Computed values

GGA-PBEsol predicts that tetragonal Ti₃Mo₂Rh (P4/mmm, No. 123) has a minimum optical phonon frequency ω_min at the Γ point (imaginary modes negative) of 81.30 cm-1.
PBEsol+U gives cubic BaMoO₃ (+1.2% (001) biaxial strain) a minimum optical phonon frequency ω_min at the Γ point (imaginary modes negative) of 131.1 cm-1.
SevenNet-l3i5 (machine-learned potential) predicts that monoclinic Rh₂Co₃Ni (C2/m, No. 12) (+2% strain along the [001] axis, no transverse cell relaxation) has a minimum optical phonon frequency ω_min at the Γ point (imaginary modes negative) of 85.33 cm-1.
HSE gives cubic FePd₇ (Fm3̄m, No. 225) a minimum optical phonon frequency ω_min at the Γ point (imaginary modes negative) of 61.40 cm-1.